intermetallic Y4Pt3Ga (Pmm2) | r2SCAN meta-GGA | theoretical band gap: 0.00 eV
LaOsGe3 (I4mm) | r2SCAN meta-GGA | theoretical band gap: 0.00 eV
rubidium potassium silver phosphide (RbKAgP) (P21/m) | HSE06 hybrid DFT | theoretical band gap: 1.84 eV
RhSeBr (C2/m) | HSE06 hybrid DFT | theoretical band gap: 1.74 eV
szomolnokite (FeSO4·H2O) (C2/c) | HSE06 hybrid DFT | theoretical band gap: 4.34 eV
cesium gold hydride (Cs8Au5H) (I-4) | HSE06 hybrid DFT | theoretical band gap: 0.00 eV
CsKIBr (R3m) | HSE06 hybrid DFT | theoretical band gap: 4.91 eV
intermetallic LuNiGa (Pnma) | r2SCAN meta-GGA | theoretical band gap: 0.00 eV